{"compound": "Nb2 O6 Sn1", "space_group": "C2/c, No. 15", "method": "an independent-particle absorption spectrum (r2SCAN, shifted to HSE06's gap)", "calculated height of the onset of absorption above the band gap [eV]": 0.13, "birefringence at 589 nm": 0.330, "refractive index at 589 nm": 2.63}
{"compound": "As2 O8 S1", "space_group": "Cc, No. 9", "method": "r2SCAN+rVV10", "bulk modulus [GPa]": 117}